First-principles data

According to r²SCAN with semicore states, an O atom (bonded to 3 In at 2.13 to 2.16 Å) in low-density amorphous InGaZnO4 (5.24 g/cm³) (defect-free, melt-quenched sample 2) (remark: such values missed their lab check; a learned potential made the glass) has a NQCC C_Q for ¹⁷O of 1.96 MHz.